{"compound": "IrKS2", "space_group": "R3m", "method": "MS0", "average electron effective mass [m_0]": 0.45}
{"compound": "AgBiSF2", "space_group": "Cmcm", "method": "DFT (PBEsol)", "average electron effective mass [m_0]": 0.48}
{"compound": "InIrHfMg", "space_group": "F-43m", "method": "DFT (r2SCAN)", "average electron effective mass [m_0]": 1.04}
{"compound": "LuCdAsS", "space_group": "R3m", "method": "DFT (PBEsol)", "average electron effective mass [m_0]": 0.19}
{"compound": "In2AgLi3Cl6", "space_group": "C2", "method": "DFT (r2SCAN)", "average electron effective mass [m_0]": 0.62}
{"compound": "CdCa3O4", "space_group": "Pm-3m", "method": "vdW-DF", "average electron effective mass [m_0]": 0.23}
{"compound": "Ca2SrAs2", "space_group": "P-3m1", "method": "DFT (PBEsol)", "average electron effective mass [m_0]": 0.66}
{"compound": "AgScS2", "space_group": "P-3m1", "method": "r2SCAN+rVV10", "average electron effective mass [m_0]": 0.53}
{"compound": "CdSb2S4", "space_group": "C2/m", "method": "r2SCAN+rVV10", "average electron effective mass [m_0]": 0.33}
{"compound": "CdGe2Br6", "space_group": "C2/m", "method": "r2SCAN+rVV10+SOC", "average electron effective mass [m_0]": 0.50}
{"compound": "Pb2SSe", "space_group": "I-42d", "method": "DFT (PBEsol)", "remark": "doubtful", "average electron effective mass [m_0]": 0.46}
{"compound": "RbNaTeSe", "space_group": "P3m1", "method": "N12-SX", "average electron effective mass [m_0]": 0.21}
{"compound": "GaInAg2Se4", "space_group": "I-42m", "method": "r2SCAN+SOC", "remark": "doubtful: the gap is so narrow that the bands may be inverted", "average electron effective mass [m_0]": 0.05}
{"compound": "NaAgZnSiTe4", "space_group": "I-4", "method": "r2SCAN+D4", "average electron effective mass [m_0]": 0.16}
{"compound": "PbSr4S5", "space_group": "I4/m", "method": "GLLB-SC", "average electron effective mass [m_0]": 0.33}
{"compound": "ZnH2CdO2Cl2", "space_group": "P3m1", "method": "DFT-LDA", "average electron effective mass [m_0]": 0.31}
{"compound": "TiTlAuAg2Se4", "space_group": "P-42m", "method": "DFT (r2SCAN)", "average electron effective mass [m_0]": 1.05}
{"compound": "Zn2Pb2CdSe5", "space_group": "R3m", "method": "TASK", "average electron effective mass [m_0]": 0.73}
{"compound": "GaInSSe", "space_group": "C2/m", "method": "SCAN+rVV10", "average electron effective mass [m_0]": 0.28}
{"compound": "AgYSSe", "space_group": "P21", "method": "rMS-RPBEl", "average electron effective mass [m_0]": 0.36}
{"compound": "LuLi3Br6", "space_group": "R3", "method": "DFT (r2SCAN)", "remark": "doubtful", "average electron effective mass [m_0]": 1.70}
{"compound": "ZnAu2GeTe4", "space_group": "I-4", "method": "HISS", "average electron effective mass [m_0]": 0.04}
{"compound": "SnZn2SiSbAs3", "space_group": "P1", "method": "HISS+SOC", "remark": "doubtful", "average electron effective mass [m_0]": 0.17}
{"compound": "B4AsP3", "space_group": "Cm", "method": "GFN1-xTB (tight binding)", "average electron effective mass [m_0]": 0.57}